- Cu₂CdSnTe₃S (Cm, no. 8): HSE06 calculated direct band gap 0.73 eV, calculated band gap including spin-orbit coupling 0.59 eV, calculated Eg^dir (with SOC) 0.60 eV
- PtZn4 (I4/m): r²SCAN abs. cross section per particle volume (small sphere in water, 400–700 nm) 15 μm²/μm³, abs. cross section per particle volume (small sphere in water, 700–1350 nm) 3.4 μm²/μm³
- BaMg2AgZn (I4mm): r²SCAN abs. cross section per particle volume (small sphere in water, 400–700 nm) 26 μm²/μm³, abs. cross section per particle volume (small sphere in water, 700–1350 nm) 4.1 μm²/μm³
- C₈H₁₆Cu₄I₄S₄ (P4/n, no. 85): r²SCAN+rVV10 elastic stiffness constant C11 27.2 GPa, elastic stiffness constant C12 11.5 GPa, elastic stiffness constant C13 6.7 GPa, elastic stiffness constant C33 28.5 GPa, elastic stiffness constant C44 6.7 GPa, elastic stiffness constant C66 17.5 GPa